HSE06 run on MnP-type PtSi, under biaxial strain of +3% in the (100) plane, other dimensions fixed finished: softest optical mode frequency at q = 0 (negative if unstable) = -32.18 cm-1